Simulation summary

formula  space group  case  theory  remark  result
perovskite cell of 8 SrTiO3 units with 4 of its strontium atoms replaced by calcium  -  one quasi-random cell, (001) film at +3% biaxial strain, space group Pm, pseudocubic axes a ≤ b, single domain at 0 K and fixed strain  r2SCAN+rVV10 with PBEsol's Born charges and ε∞  this method missed its lab check; the perovskite cell's tilts and polarity may come from its cation order; for one orientation of the dopants; the cell is polar, so this may be a frozen ferroelectric's response; omits the quantum motion that keeps real SrTiO3 non-polar  isotropic average of the static dielectric tensor 43.4; out-of-plane ε(0) 46.9; static ε_r (E ∥ a) 28.7; zero-frequency dielectric constant for E ∥ b 54.4; static dielectric constant along c 46.9
SrCu2Sn2  C2/m  r2SCAN structure, axes b < c < a  LAK + Boltzmann transport with a constant mean free path  the same calculation in r2SCAN missed its lab check  295 K Hall concentration (unsigned, from the mean Hall coefficient) 2.76 ×10²² cm⁻³; Hall mobility μ_H at 295 K per nanometer of mean free path 1.44 cm²/Vs
gas-phase reaction TeCl(OtBu) → TeCl + OtBu  -  -  PBE0-D3(BJ)  -  interatomic distance from tellurium to the oxygen atom of the leaving ligand in the reactant 1.932 Å; Wiberg-Mayer bond order to the leaving group (total) 0.86; relaxed force constant of the bond that breaks 337 N/m; Bader fragment charge of the leaving ligand before dissociation -0.52 e; D_e (frozen fragment geometries) 256 kJ/mol
C3H6NO2⁻ binding to [Ga(H2O)6]³⁺ in water to give [Ga(C3H6NO2)(H2O)4]²⁺ with release of 2 H2O  -  ligand, in any protonation state: L-alaninate  PBE0-D3(BJ)/SMD//B3LYP-D4 with no outer waters  the same calculation in ωB97M-V/SMD missed its lab check; the method's mean absolute error on like measurements is 8.8 log units  log stability constant (log₁₀ K) at 25 °C 23.1
gas-phase dissociative electron attachment e⁻ + SiMe3Br → SiMe3 + Br⁻  -  -  B2GP-PLYP-D3(BJ)//ωB97X-D3(BJ)  not checked against measurements  thermodynamic threshold (T = 0 K) 1.05 eV
RuO4 on clean Ge(100)-p(2×2) with buckled dimers  -  undissociated, 0.78 molecules/nm²  HSE06-D3//r2SCAN+rVV10  the same calculation in r2SCAN+rVV10 missed its lab check  E_ads (negative for stable adsorption) -4.29 eV
gas-phase reaction Te(SMe)2 → Te(SMe) + SMe  -  -  PBE0-D3(BJ)  -  interatomic distance from tellurium to the sulfur atom of the leaving ligand in the reactant 2.368 Å; Wiberg-Mayer bond order to the leaving group (total) 0.98; relaxed force constant of the bond that breaks 195 N/m; Bader fragment charge of the leaving ligand before dissociation -0.26 e; D_e (frozen fragment geometries) 227 kJ/mol
amorphous InGaZnO4 of low density (5.53 g/cm³)  -  O atom (bonded to 2 In and 1 Ga; 2.56 Å from the defect) at interstitial H (charge +1; as a hydroxyl; nearest metals Zn at 2.3 Å, Zn at 2.4 Å, In at 2.5 Å, Ga at 2.7 Å and Ga at 3.4 Å)  r²SCAN  not checked against measurements; a learned potential made the glass; without the cell's charged background, about 0.2 eV higher per unit of positive charge; with the core hole its sign may differ  ΔE_B(O 1s, initial state) with respect to the pristine-film O average -0.41 eV; O 1s binding energy shift in the initial-state approximation, relative to the same atom without the defect 0.05 eV
gas-phase dissociation Se(iPr)2 → Se(iPr) + iPr  -  -  B2GP-PLYP-D3(BJ)//ωB97X-D3(BJ)  not checked against measurements  bond cleavage energy at 0 K 2.50 eV
beta-Si3N4  P63/m, #176  nearest-neighbor H_{i}–B_{Si} pair, total magnetic moment 0 μB for q = 0 and 1 μB for q = -1, metastable configuration at q = 0  r²SCAN  one charge is never the lowest (negative U)  ΔQ in the one-dimensional configuration coordinate diagram (0/-1) 1.89 amu^½ Å; largest atom displacement on changing charge state, 0/-1 1.13 Å
Co  P63/mmc, #194  freestanding 0.49 nm (11-20) film, at 300 K, for charge transport in the [1-100] direction in a slab of 4 atomic planes  GGA-PBEsol  not checked against measurements  width-normalized ballistic conductance 7.28 G₀/nm; G_ballistic/A 1.15 ×10¹⁵ S/m²; bulk-normalized ballistic conductance per area 1.06; relative conductivity σ/σ_bulk (constant-τ approximation, same τ for both) 1.06; majority-spin ballistic conductance fraction G_maj/(G_maj + G_min) 49 %
a vacancy of O at the 180° domain wall on (11-20) in wurtzite ZnO  -  the armchair inversion boundary, charge +2, one defect per 116 Å² of wall, wall moving held flat  r2SCAN+rVV10  not checked against measurements; uncorrected for its images' field, which can attract the wall  E_a for the wall step through the defect, easier direction 0.687 eV; barrier to the wall stepping through the defect in the less favorable direction 0.687 eV; E_a for domain-wall motion past the defect (overall, easy direction) 1.174 eV; overall energy barrier for the domain wall to pass the defect, harder direction 1.175 eV